compound	system	method	remark	result
HfF4(100)	reaction Hf(C2H5)2* + F* + C2H6(g) → Hf(C2H5)3* + HF(g) at a top Hf atom (originally bonded to 6 F), 1.52 nm² cell	r²SCAN+rVV10	not checked against measurements	reaction energy of ligand uptake 3.03 eV
t-phase HfO2 (P42/nmc) with 3.12% Mg (cation-site basis) and 1.56% compensating O vacancies (O-site basis)	clamped to the polar phase's (111) plane at -3% biaxial strain, in its own lowest orientation, one quasi-random Hf31MgO63 cell	r2SCAN	the same calculation in r2SCAN+rVV10 missed its lab check; the tetragonal cell is distorted, and is tetragonal only on average	εr^S (static, mean) 18.9; clamped out-of-plane static dielectric constant, with the fourfold axis tilted about 55° from the normal 15.0; lowest principal low-frequency permittivity at constant strain, electronic plus ionic 14.8; second-largest principal static permittivity at constant strain 17.9; maximum principal static dielectric constant, strain-clamped 24.0
substitutional hydrogen on an oxygen site, H_O, in amorphous indium gallium zinc oxide (In:Ga:Zn = 5:1:3)	charge +1, with H bonded to Ga at 1.74 Å, In at 2.25 Å, In at 2.36 Å, and 2.56 Å from the nearest O	r2SCAN	a learned potential made the glass; this method's wavenumbers just missed their lab check	highest harmonic wavenumber of H 1322 cm⁻¹; Bader net charge on hydrogen -0.54 e
surface reaction SiH4(ads) + Cl(ads) → SiH3(ads) + HCl(ads) on Mo(110) bearing 8.9 preadsorbed Cl per nm²	1.12 nm² cell	r²SCAN+rVV10//rev-vdW-DF2	the same calculation in rev-vdW-DF2 missed its lab check on clean surfaces' barriers; the layer rearranges into a higher form than its reference, and a lower one may exist; a lower path, on which other bonds change too, may exist; only an estimate, as no saddle converged	ETS − E(separately adsorbed products) 1.20 eV
gas-phase reaction AlCpCl2 → AlCl2 + Cp	-	CCSD(T)//PBE0-D3(BJ)	not checked against measurements	molar reaction enthalpy at 298 K 334.7 kJ mol⁻¹
SiFN(CH3)2* → SiN(CH3)2* + F* on the Si-terminated tetragonal WSi2(112) surface	-	r²SCAN+rVV10//rev-vdW-DF2	the same calculation in rev-vdW-DF2 missed its lab check	forward activation barrier from the adsorbed reactant 0.97 eV
amorphous TiO2 film surface with an areal OH density of 4.1/nm²	reaction O-H* + Hf(NMe2)4 → O-Hf(NMe2)3* + HNMe2 (Hf(NMe2)4 = tetrakis(dimethylamido)hafnium) at a full inhibitor layer of pyridine (bound by pyridine + H* → C5H6N*; 1.4 per nm²), less one molecule per cell,, 1.46 nm² cell, gas at 10 Pa	transition-state theory on HSE06-D3(BJ)//r²SCAN+rVV10	not checked against measurements; from a constrained structure, not a true saddle; one patch of a glass that a learned potential made; with estimated vibrations	activation energy of the reaction from the adsorbed state, from the local Arrhenius slope at 250 °C 0.12 eV; decadic logarithm of the rate coefficient in s⁻¹ for reaction out of the adsorbed state at 250 °C 11.9; log10 of the rate constant of the reverse reaction in s⁻¹ at 250 °C 2.6; base-10 logarithm of the reactive sticking coefficient, 250 °C 0.0
Sc-doped polar orthorhombic ZrO2 (Pca2₁) with Sc on 6.25% of cation sites and charge-compensating vacancies on 1.56% of O sites	(001) film at -3% biaxial strain, one quasi-random Zr30Sc2O63 cell, single domain, axis 1 the long one and 3 along the polarization as counted from fluorite	r²SCAN+rVV10	not checked against measurements; functionals disagree widely	effective thin-film piezoelectric coefficient d33,f (substrate-clamped, along the surface normal) -0.85 pm/V
complex of O_Te and an adjacent in-plane V_Te in a free-standing 2H-phase MoTe2 monolayer	-	rev-vdW-DF2	not checked against measurements	Eb (neutral pair from neutral constituents, > 0 is attractive) 0.07 eV
aqueous-phase [Zn(C2H6O7P2)(H2O)4]	octahedral, singlet, ligand bound by 2 phosphoryl O, protonated at alcohol O and phosphoryl O ×2; ligand, in any protonation state: 1-hydroxyethane-1,1-diphosphonate	B3LYP-D4/C-PCM with no outer waters	-	shortest bond length from Zn to the ligand's phosphoryl O 2.084 Å; longest bond length from Zn to the ligand's phosphoryl O 2.093 Å; shortest Zn–O(aqua) bond length 2.145 Å; longest Zn–O(H2O) bond 2.155 Å
the reaction Ta(NH3)F* → Ta(NH2)F* + H* on N-terminated ε-TaN(10-11)	-	harmonic transition-state theory on RPBE//rev-vdW-DF2	-	log10 of the forward rate coefficient in s⁻¹ at 200 °C 6.4; log10 of the forward rate coefficient in s⁻¹ at 300 °C 7.4; log10 of the forward rate coefficient in s⁻¹ at 400 °C 8.1; log10 kb (s⁻¹ per site, unit coverages) at 300 °C -4.9
pristine p(2×2)-reconstructed Si(100) with buckled dimers	O atom (bonded to H and C, and to Si of the surface) of intact adsorbed iPrOH, coverage 0.85 per nm²	r²SCAN ΔSCF on r²SCAN+rVV10 geometries	-	BE(O 1s) relative to E_vac of the surface prior to adsorption (single-line experimental calibration) 539.74 eV